DFT results

Task: estimate the hybrid DFT (HSE06) result for a neutral lanthanum monovacancy in lanthanum nickel gold arsenide (La2Ni3AuAs4) (space group P-4m2) (30-atom cell).
Answer: density of states N(E) averaged over approximately EF ± 0.4 eV 0.358 states/eV per atom

Q: What does MS0 give for the Nb-Au compound NbAu2 (space group P6/mmm)?
A: The density of states N(E) averaged over approximately EF ± 0.4 eV is 0.333 states/eV per atom.

Q: What does OFR2 give for a platinum atom occupying a rhodium lattice site in Cr-Rh compound CrRh3 (space group Pm-3m) (8.33% Pt)?
A: The density of states N(E) averaged over approximately EF ± 0.4 eV is 1.048 states/eV per atom, the degree of spin polarisation around EF is 28.18 %, the net magnetic moment of the simulation cell (spin only) is 6.174 μB and the largest atomic spin magnetic moment is 2.297 μB.

Task: estimate the AM05 result for a neutral gallium-on-titanium antisite defect in Ti-Ni-Ga compound Ti2Ni2Ga (space group P4/mbm) (30-atom cell).
Answer: density of states N(E) averaged over approximately EF ± 0.4 eV 0.693 states/eV per atom